Calculated properties

Calculations on an O atom (bonded to 1 In and 2 Ga; 2.82 Å from the defect) at an O vacancy holding one H (charge -1; as H on metal; the missing O was bonded to 1 In, 2 Ga and 1 Zn; nearest metals Ga at 1.9 Å, Ga at 2.2 Å, In at 2.3 Å, Ga at 2.9 Å and Zn at 3.0 Å) in reduced-density amorphous InGaZnO4 (ρ = 4.75 g cm⁻³) with r2SCAN (remark: such values missed their lab check; a learned potential made the glass; metals trap two of the electrons, and in HSE06 such forms are almost never as stable as charge +1) yield a ¹⁷O quadrupole coupling constant (C_Q) of 5.58 MHz and an asymmetry parameter of the nuclear quadrupole interaction of 0.29.